Task: estimate the r2SCAN result for Hf1 N5 Zr5 (space group P-1).
Answer: lattice constant a 4.589 Å, cell parameter along the b axis 5.618 Å and lattice constant c 6.453 Å

Task: estimate the PBEsol result for an As(Se) center in ordered Mg0.5Cd0.25Zn0.25Se (space group I-42m) (1 in 16) (remark: doubtful).
Answer: substitution energy E_sub 2.47 eV

Task: estimate the HSE06 result for CuGe (space group P63/mmc).
Answer: density of states within about 0.2 eV of the Fermi energy 0.288 states/eV per atom and avg. Fermi velocity vF 12.79 10⁵ m/s

Task: estimate the r2SCAN result for the O3 Sc1 Y1(10-11) surface (space group R-3) (9.1 Å film).
Answer: CBM depth below vacuum 1.17 eV